Computed values

When ScInAl4N6 [Cm] (+3% biaxial strain in the (001) plane) is calculated with DFT (PBE), the total energy per atom referenced to zero strain is 21.32 meV/atom and the mean in-plane stress σ_∥ (positive = tensile) is 9.156 GPa.

We ran PET-OMat-S (machine-learned potential) on trigonal Pd4Au3Ag2Sn3 [P-3m1] and found that its single-crystal elastic constant C44 is 13.58 GPa, its polycrystalline Poisson's ratio ν (Hill average) is 0.446, its aggregate compressional wave velocity V_P is 3.168 km/s, its S-wave velocity of the polycrystalline material is 0.986 km/s and its θ_D from the mean sound velocity is 127.3 K.

We ran DFT (PBE) on trigonal Cd6Se5Te [P3m1] and found that its lattice constant a is 4.432 Å, its c-axis lattice parameter is 21.73 Å, its mass density is 5.378 g/cm³ and its mean nearest-neighbour distance is 2.698 Å.

When trigonal ordered Ta0.5Nb0.5N [P3m1] (at 10 gigapascals) is calculated with DFT-LDA, the density of states N(E) averaged over approximately E_F ± 0.4 eV is 0.303 states/eV per atom.

When orthorhombic Si [Cmcm] is calculated with LAK (remark: doubtful: the k-mesh, or the interpolation on it, may be too coarse), the density of states N(E) averaged over approximately E_F ± 0.4 eV is 0.352 states/eV per atom.

We ran PBE+D3(BJ) on trigonal ordered AlTe0.25Se0.25S0.5 [P3m1] and found that its formation energy per atom is -0.64 eV atom⁻¹.

We ran MACE-MPA-0 (machine-learned potential) on monoclinic PtCo2NiB4 [Pm] and found that its VRH shear modulus G is 68.56 GPa, its Young's modulus (Voigt–Reuss–Hill average) is 190.1 GPa, its polycrystalline Poisson's ratio ν (Hill average) is 0.387, its aggregate compressional wave velocity V_P is 6.106 km/s, its S-wave velocity of the polycrystalline material is 2.627 km/s and its θ_D from the mean sound velocity is 430.2 K.

We ran DFT (PBEsol) on trigonal GaAlNSb [P3m1] and found that its volume is 17.9 Å^3/atom.

We ran DFT (PBEsol) on ScNbCS [R3m] (-0.8% uniaxial strain along [0001]) and found that its volume is 13.8 Å^3/atom.

We ran PBE+D3(BJ) on tetragonal TeI2 [P4_2/mnm] (at 1 gigapascals) and found that its volume is 43.1 Å^3/atom.

When trigonal CdZn2O3 [P3m1] is calculated with DFT-LDA, the single-crystal elastic constant C44 is 20.67 GPa.

When a 2D slab of C is calculated with HSE06 hybrid DFT (remark: doubtful), the WF is 4.27 eV.

We ran r2SCAN meta-GGA on rhombohedral Ag2TaSbO6 [R-3] (remark: doubtful) and found that its conduction-band effective mass is 0.46 m₀.

When trigonal LaAgOS [P3m1] (+2.4% uniaxial deformation along [1-100]) is calculated with PET-OMAD-S (machine-learned potential), the total energy per atom referenced to zero strain is 1.926 meV/atom and the uniaxial stress (tension positive) is 1.050 GPa.

We ran DFT (PBE) on GaInAsSb [R3m] and found that its density of states N(E) averaged over approximately E_F ± 0.2 eV is 0.116 states/eV per atom.

We ran DFT (PBEsol) on half-Heusler HfNiSn [F-43m] and found that its VRH shear modulus G is 84.96 GPa, its Young's modulus (Voigt–Reuss–Hill average) is 212.3 GPa, its single-crystal elastic constant C11 is 266.0 GPa, its single-crystal elastic constant C12 is 78.88 GPa and its single-crystal elastic constant C44 is 79.67 GPa. In experiments on HfNiSn (F-43m), the shear modulus is 65.9 GPa (half-Heusler, isotropic polycrystal, printed as c44, RUS) and the Young's modulus is 161.1 GPa (half-Heusler, polycrystal, hot-pressed, RUS).